{"compound": "ordered Hf0.5Zr0.5O2 (001)", "space_group": "P21, no. 4", "system": "15.8 Å thin film", "method": "DFT-PBE", "calculated min. direct gap [eV]": 2.885}
{"compound": "Mg2PBr (11-20)", "space_group": "R3m, no. 160", "system": "4.2 Å thin film", "method": "HSE06@PBE", "calculated min. direct gap [eV]": 2.864}
{"compound": "ordered Sn0.5Ge0.5Bi2Te4", "space_group": "C2/m, no. 12", "system": "atomically thin sheet, 2-layer stack", "method": "rev-vdW-DF2", "calculated min. direct gap [eV]": 0.570}
{"compound": "magnesium titanate (MgTiO3)", "system": "film with its surfaces parallel to the (0001) planes, about 9 Å thick, with germanium in place of the outermost titanium", "method": "rev-vdW-DF2", "calculated min. direct gap [eV]": 3.431}